{"formula": "gaseous SiCl2I", "case": "name: dichloroiodosilyl radical", "xc": "ωB97M-V//ωB97X-D3(BJ)", "Si 3s AO contribution to the excess-electron MO (optimized anion) [%]": 27, "Si 3p AO contribution to the excess-electron MO (optimized anion) [%]": 26, "I 5p AO contribution to the excess-electron MO (optimized anion) [%]": 24, "Cl 3p AO contribution to the excess-electron MO (optimized anion) [%]": 20, "root-mean-square radius of the excess electron's orbital at the optimized anion geometry [Å]": 2.2}
{"formula": "gaseous SiBr3I", "case": "name: tribromoiodosilane", "xc": "ωB97M-V//ωB97X-D3(BJ)", "Si 3s AO contribution to the excess-electron MO (optimized anion) [%]": 29, "I 5p AO contribution to the excess-electron MO (optimized anion) [%]": 27, "Br 4p AO contribution to the excess-electron MO (optimized anion) [%]": 26, "Si 3p AO contribution to the excess-electron MO (optimized anion) [%]": 13, "root-mean-square radius of the excess electron's orbital at the optimized anion geometry [Å]": 2.5}
{"formula": "gaseous SiF2(OiPr)", "case": "name: difluoro(isopropoxo)silicon", "xc": "ωB97M-V//ωB97X-D3(BJ)", "Si 3s AO contribution to the excess-electron MO (optimized anion) [%]": 40, "Si 3p AO contribution to the excess-electron MO (optimized anion) [%]": 36, "F 2p AO contribution to the excess-electron MO (optimized anion) [%]": 13, "root-mean-square radius of the excess electron's orbital at the optimized anion geometry [Å]": 1.7}
{"formula": "gaseous SiF2ClI", "case": "name: chlorodifluoroiodosilane", "xc": "ωB97M-V//ωB97X-D3(BJ)", "Si 3s AO contribution to the excess-electron MO (optimized anion) [%]": 30, "I 5p AO contribution to the excess-electron MO (optimized anion) [%]": 29, "Si 3p AO contribution to the excess-electron MO (optimized anion) [%]": 17, "Cl 3p AO contribution to the excess-electron MO (optimized anion) [%]": 13, "F 2p AO contribution to the excess-electron MO (optimized anion) [%]": 4, "proportion of the added electron's orbital lying outside the occupied shells of the free atoms at the optimized anion geometry [%]": 5}